DFT results

Formula	Space group	Case	Functional	Remark	Result
rhombohedral Bi	R-3m	+1.5% biaxial strain in the (0001) plane, other dimensions held	DFT-PBEsol	doubtful: the k-mesh, or the interpolation on it, may be too coarse	electronic DOS in a window of about ±0.2 eV centered on the Fermi energy 0.046 states/eV per atom
NiNaKF4	Fmm2	+2% biaxial strain in the (110) plane, other dimensions held	DFT-r2SCAN	doubtful	computed energy gap 3.33 eV